Crystal & Space group & System & Functional & Theoretical energy gap [eV] \\
\hline
tetragonal TaRu & - & initial structure: P4/mmm & TPSS & 0.00 \\
TiGe2O6 & C222, orthorhombic & - & HSE06 hybrid DFT & 5.92 \\